First-principles data

[CCSD(T)//ωB97X-D3(BJ)] gas-phase ligand-exchange reaction MoO₂I₂ + AlCl₃ → MoO₂ClI + AlCl₂I (remark: not checked against measurements): reaction enthalpy at 298 K = 18.5 kJ/mol
[CCSD(T)//PBE0-D3(BJ)] gas-phase reaction CrF2 → CrF + F (remark: a large T1 diagnostic): bond dissociation enthalpy at 298 K = 509.9 kJ/mol
[CCSD(T)//ωB97X-D3(BJ)] the gas-phase dissociative electron attachment e⁻ + MnI(CO)2 → Mn(CO)2⁻ + I (remark: not checked against measurements; a ground state's spin is unsure): thermochemical threshold energy at 0 K = 2.43 eV
[r2SCAN + a Boltzmann size-effect model] D022 VAl₃ (I4/mmm), (100) surface orientation, [010] transport direction, no grain boundaries, purely diffuse surface scattering, D0_22-ordered tetragonal phase (remark: not checked against measurements; its bulk resistivity comes from a calculation that missed its lab check): thin-film resistivity at 295 K (5 nm thick) = 165 μΩ cm, thin-film resistivity at 295 K (10 nm thick) = 110 μΩ cm, thin-film resistivity at 295 K (20 nm thick) = 77.2 μΩ cm
[LAK on r2SCAN geometries] amorphous InGaZnO₄, Zn atom (bonded to 4 O; 2.99 Å from the defect) at an O vacancy (charge +2; the missing O was bonded to 1 In and 2 Ga; nearest metals In at 2.1 Å, Ga at 2.6 Å, Ga at 2.7 Å, Ga at 2.8 Å and Zn at 3.0 Å) (remark: such values missed their lab check; a learned potential made the glass; includes a lasting rearrangement of the glass): quadrupole coupling C_Q of ⁶⁷Zn = 32.1 MHz
[LC-ωPBE-D3(BJ)/SMD//B3LYP-D4 with no outer waters and a literature proton hydration energy] the aqueous equilibrium HCN ⇌ CN⁻ + H⁺, ligand, in any protonation state: cyanide (remark: the same calculation in ωB97M-V/SMD missed its lab check; the method's mean absolute error on like measurements is 3.8 log units): pKa at 25 °C = 13.8
[r2SCAN-D4//ωB97X-D3(BJ)] gas-phase dissociative electron attachment e⁻ + Ta(NEtMe)2 → Ta(NEtMe)⁻ + NEtMe (remark: not checked against measurements): thermochemical threshold energy at 0 K = 3.63 eV
[PBE0-D3(BJ)/SMD//B3LYP-D4 with 12 explicit outer waters] reaction [Ni(H₂O)₆]²⁺ + C₄H₄NO₂⁻ ⇌ [Ni(C₄H₄NO₂)(H₂O)₅]⁺ + H₂O in aqueous solution, ligand, in any protonation state: succinimidate (remark: the same calculation in ωB97M-V/SMD missed its lab check; the method's mean absolute error on like measurements is 2.2 log units; a structure keeps a stray imaginary mode): log10 of the binding constant at 25 °C = 8.4